Computed values

At the r2SCAN+rVV10 level, the band of the Si-O stretch of OH bonded to Si (mixed with the motion of the slab's own bonds; the lower in wavenumber of 2 such; one mode per cell) at the reacting site before the step O-H* + O-MoOCl3* → (O)2MoOCl2* + HCl (earlier: MoOCl4 binds at O-H and loses Cl as HCl) on OH-terminated amorphous SiO2 (4.1 OH nm⁻²) (1.5 nm² cell) (remark: such values missed their lab check in r2SCAN+rVV10; one small patch, and a learned potential made the glass) shows a harmonic wavenumber of 929 cm-1 and a harmonic wavenumber with D in place of H of 922 cm-1.